DFT results

| crystal | symmetry | method | volume [Å³ per atom] |
|---|---|---|---|
| trigonal IrCu4Al3 | P3m1, no. 156 | DFT-r2SCAN | 13.3 |